Calculated properties

According to r2SCAN with semicore states, an O atom (bonded to 1 In, 1 Ga and 2 Zn at 1.82 to 2.43 Å) in non-crystalline InGaZnO4 (pristine, quenched model 3) (remark: such values missed their lab check; a learned potential made the glass) has a ¹⁷O NMR quadrupolar coupling parameter C_Q of 3.96 MHz.